Compound  Space group  Case  Functional  Remark  Result  lab value
ordered Fe<sub>2</sub>Al<sub>0.5</sub>Ga<sub>0.5</sub>O<sub>4</sub>  #216  -  GGA-PBEsol  -  average volume per atom 10.2 A^3/atom  -
NaSi<sub>2</sub>N<sub>3</sub>  #36  cadmium-on-sodium substitution (CdNa), 16.7% Cd  GGA-PBEsol  doubtful: the moment doesn't fit the electron count, so bands are partly filled on this k-mesh  net spin magnetisation per cell 0.597 μ_B; maximum local spin moment 0.170 μ_B  -
ordered In<sub>0.5</sub>Al<sub>0.5</sub>N  #156  silicon-on-nitrogen substitution (SiN) (next to 3 Al and 1 In), under +1.6% of biaxial strain in the (0001) plane (on the ordered crystal's own axes), 12.5% Si  GGA-PBEsol  doubtful  net spin magnetisation per cell 0.215 μ_B; maximum local spin moment 0.043 μ_B  -
ordered Ta<sub>0.5</sub>Nb<sub>0.5</sub>P(010) slab  #7  14.1 Å film  r²SCAN  -  EA 3.94 eV  -
In2GaAl2As5  R3m  (11-20) surface, 4.1 Å film  r2SCAN+rVV10  -  calculated band-gap energy 2.03 eV  -
ordered InP<sub>0.6</sub>Sb<sub>0.4</sub>  #44  -  PET-OMAD-S (machine-learned potential)  -  average volume per atom 28.7 A^3/atom  -
W<sub>3</sub>S<sub>5</sub>Se  -  neutral vacant sulfur site (VS) (site 5 of 5) in a sheet, 27-atom cell  GGA-PBE  doubtful  EA 4.12 eV  -
ScGa2AlN4  P-42m  neutral Al-on-Ga antisite, 32-atom cell  HSE  -  calculated widest gap in the density of states around E<sub>F</sub> 3.966 eV; calculated energy of the lowest unoccupied state relative to the highest occupied state 3.966 eV  -
Fe<sub>6</sub>AlAsN<sub>2</sub>  #121  -  PET-OMat-S (machine-learned potential)  -  arithmetic mean of the Voigt and Reuss shear moduli 69.53 GPa; isotropic Young's modulus in the Voigt–Reuss–Hill (VRH) scheme 177.4 GPa; stiffness matrix element C11 236.6 GPa; stiffness matrix element C12 77.33 GPa; stiffness matrix element C13 77.88 GPa; stiffness matrix element C33 247.9 GPa  -
HfZr<sub>2</sub>Se<sub>6</sub>  -  two-dimensional crystal  RPBE  -  ionization potential 5.31 eV  -
BiAsSe2Te  R3m  sheet, 2 layers  r2SCAN+D3(BJ)  doubtful  ionization potential 5.65 eV  -
ThCu<sub>2</sub>  #191  -  r2SCAN+SOC  -  electronic density of states near the Fermi level (within about 0.2 eV) 0.681 states/eV per atom; Fermi velocity averaged over the Fermi surface 4.009 10⁵ m/s  -
ordered AlIn<sub>0.5</sub>Ga<sub>0.5</sub>O<sub>3</sub>  #146  -  LDA  -  energy relative to the composition-weighted average of AlGaO<sub>3</sub> and AlInO<sub>3</sub> in their R3c forms 15.70 meV atom⁻¹  -
LiMg<sub>2</sub>Sn(010) slab  #8  8.1 Å film  LDA  -  electronic density of states near the Fermi level (within about 0.2 eV) 0.219 states/eV per atom  -
ordered Sn<sub>0.25</sub>Ge<sub>0.75</sub>  #160  -  r2SCAN+D3(BJ)-ATM  doubtful: it includes the strain energy of another functional's geometry  formation energy 0.07 eV/atom  -
2H-ZnS(11-20) slab  -  5.8 Å film  GGA-PBE  -  EA 3.53 eV  ZnS (phase not stated): electron affinity = 3.9 eV (300 K)
Zn2GeO4  I-42d  (110) surface, 7.6 Å film  GGA-PBE  -  calculated minimum direct band gap 2.378 eV  bulk Zn2GeO4 (R-3): band gap = 4.68 eV
Ta2O5  Pbam  -  r²SCAN  -  cell parameter along the c axis 3.569 angstrom  -
GaAlPSb  R3m  -  PET-MAD-S 1.6 (machine-learned potential)  -  formation energy -0.22 eV/atom  -
ZrO<sub>2</sub>(100) slab  #137  5.4 Å film  GGA-PBEsol  -  ionization potential 5.01 eV  -
TiWPd<sub>2</sub>Si<sub>4</sub>  #123  neutral titanium-on-palladium antisite defect (TiPd) (next to 2 Pd, 8 Si and 4 W), 32-atom cell  GGA-PBEsol  -  electronic density of states near the Fermi level (within about 0.4 eV) 0.590 states/eV per atom  -
W2SSe3  P3m1  -  PBE+D3(BJ)  -  a-axis length 3.245 angstrom; cell parameter along the c axis 12.61 angstrom  -
WC-type MoN(11-20) slab  #187  7.2 Å film  SevenNet-0 (machine-learned potential)  -  surface formation energy 1.31 J m⁻²  -
ordered Cd<sub>0.5</sub>Mg<sub>0.5</sub>Te  #122  -  PET-MAD-S 1.6+D3(BJ) (machine-learned potential)  -  average volume per atom 33.7 A^3/atom  -
BaPbSO<sub>6</sub>  #216  neutral vacant barium site (VBa), 36-atom cell  GGA-PBE  doubtful: the average over energy may be far from the value at the Fermi level itself, and can even change the other way  electronic density of states near the Fermi level (within about 0.4 eV) 0.879 states/eV per atom  -
ordered InSe<sub>0.5</sub>S<sub>0.5</sub>  #160  -  MACE-MPA-0+D3(BJ) (machine-learned potential)  -  stiffness matrix element C44 9.36 GPa  -
β-SbO2  C2/c  (001) surface, 9.1 Å film  LDA  doubtful: it includes the strain energy of another functional's geometry  surface formation energy 1.51 J m⁻²  -
ordered Sr<sub>0.5</sub>Ca<sub>0.5</sub>(110) slab  #123  17.3 Å film  GGA-PBE  -  average nearest-neighbor distance ⟨d<sub>NN</sub>⟩ 4.010 angstrom; film thickness measured between the outermost atomic centers 14.55 angstrom; shortest interatomic distance 3.911 angstrom  -
β-Y<sub>2</sub>Si<sub>2</sub>O<sub>7</sub>(110) slab  -  5.4 Å film  LDA  doubtful: it includes the strain energy of another functional's geometry  surface formation energy 1.48 J m⁻²  -
tetragonal WO<sub>3</sub>  #130  -  GGA-PBEsol  -  calculated widest gap in the density of states around E<sub>F</sub> 1.038 eV; calculated energy of the lowest unoccupied state relative to the highest occupied state 1.038 eV  WO3 (phase not stated): band gap = 2.7 eV (indirect, approximate)
PtPd<sub>2</sub>Bi<sub>3</sub>  #167  -  GGA-PBEsol  without LO-TO splitting  maximum zone-center phonon frequency (no LO-TO splitting) 188 1/cm  -
CsCl-type TiZn(110) slab  -  11.0 Å film  GGA-PBEsol  -  surface formation energy 2.12 J m⁻²  -